orthorhombic RbCuO2 (space group Cmcm) by r2SCAN+rVV10 => formation enthalpy -1.16 eV per atom
monoclinic RbRe3Br10 (space group C2/m) by r2SCAN+rVV10 => formation enthalpy -0.67 eV per atom